Computed values

Q: What does r²SCAN give for NbTi₂Ru₃ in P4/mmm, no. 123 (lattice parameters set to ZrTi₂Ru₃ values)?
A: The average DOS within approximately ±0.2 eV of the Fermi level is 0.566 states/eV per atom.